{"formula": "metal-ferroelectric-metal stack of (001)-oriented Pca2_1 Hf0.5Zr0.5O2 and Ta(001) electrodes at zero bias", "case": "single-domain cation-ordered film of 8 cation layers, sharp interfaces, bcc Ta electrodes strained to the film lattice, P relative to cubic fluorite", "xc": "r2SCAN+rVV10", "remark": "not checked against measurements", "out-of-plane electric field E_z inside the film (negative if antiparallel to P) [MV/cm]": -1.7}
{"formula": "the reaction Ir(EtCp)(CO)2* → Ir(EtCp)(CO)* + CO* on Ir(111) precovered with 5.6 CO per nm²", "case": "1.61 nm² cell", "xc": "rev-vdW-DF2", "length of the breaking Ir-C bond in the transition state [Å]": 2.58, "imaginary frequency of the transition state (magnitude, rigid slab) [cm^-1]": 68, "total net Bader charge of the adsorbed species in the TS geometry [e]": -0.11, "ZPE correction to the forward barrier [eV]": -0.04}
{"formula": "second transition state in the aqueous cleavage of the Ge-O bond of Ge(OH)F2-OSiH3 (a cluster model of SiGe's oxide) by HCl", "case": "3 further explicit waters, etchant at 1 mol/L, its parts already together, associative path; at this point: Ge-O forms and H transfer", "xc": "B3LYP-D4/C-PCM", "Ge–O(leaving group) distance [Å]": 1.793, "imaginary frequency (absolute value) [cm^-1]": 42, "bond-forming Ge–O distance [Å]": 3.400, "∠(forming bond, bond to LG) [°]": 70}
{"formula": "6-atom Mg cluster on H-covered Si(100)-(2×1), each dimer atom bearing one H", "case": "lowest-energy structure found, unreacted with the surface", "xc": "PBEsol", "remark": "the same calculation in r2SCAN+rVV10 missed its lab check; the intact adatom is only metastable; a larger cell may hold a lower, longer shape; rests on an intact structure that is metastable against reacting with the surface", "cluster binding energy per atom vs. separated adatoms on the surface (positive = bound) [eV]": 0.24, "E_detach (one atom to an isolated adatom) [eV]": 0.11}
{"formula": "beta-SiC", "case": "Cu-for-Si substitution (Cu_Si), 3C polytype, charge -1, spin 1, about C3v symmetry, nucleus: Si with 4 C at 1.84 to 1.90 Å, 3.13 Å from the atom with the most spin, mean of 3 alike", "xc": "r2SCAN on HSE06 geometries", "atomic spin population (Voronoi partitioning) [electrons]": 0.001}
{"formula": "a-In–Ga–Zn–O with cation ratio In:Ga:Zn = 3:2:1", "case": "O atom (bonded to 3 In and 1 Ga; 3.07 Å from the defect) at an O vacancy (charge 0; the missing O was bonded to 1 In, 1 Ga and 1 Zn; nearest metals In at 1.8 Å, Ga at 2.5 Å, Zn at 2.6 Å, Zn at 2.7 Å and In at 3.3 Å)", "xc": "r²SCAN", "remark": "such values missed their lab check; a learned potential made the glass; it may ionize in a larger cell", "nuclear quadrupole coupling constant C_Q of ¹⁷O [MHz]": 2.49, "EFG tensor asymmetry": 0.84}
{"formula": "bare Ge(100), with buckled dimers (p(2×2))", "case": "Cl atom (bonded to Ge of the surface) of the adsorbed product of the step TiCl4 → TiCl3* + Cl*, coverage 0.78 per nm²", "xc": "r2SCAN ΔSCF on r2SCAN+rVV10 geometries", "remark": "not checked against measurements; the product may have lower forms", "Cl 2p3/2 XPS chemical shift referenced to the Cl atom bonded to Ti in the free TiCl4 molecule [eV]": -3.04, "Cl 2p3/2 binding-energy shift excluding final-state relaxation, relative to Cl bound to Ti in gaseous TiCl4 [eV]": -1.17, "final-state effect on the Cl 2p3/2 core-electron binding energy shift from Cl bonded to Ti in gaseous TiCl4 [eV]": -1.87}
{"formula": "monoclinic HfO2", "sg": "P21/c", "case": "F-for-O substitution neighboring a Ba-for-Hf substitution (F_O–Ba_Hf), O site type: 3 × Hf at mean 2.08 Å, spin polarization 0 μB at q = +1 and 1 μB at q = 0", "xc": "HSE06", "remark": "one charge is never the lowest (negative U)", "(+1/0) CTL above the VBM [eV]": 1.44, "(+1/0) CTL below the CBM [eV]": 4.28}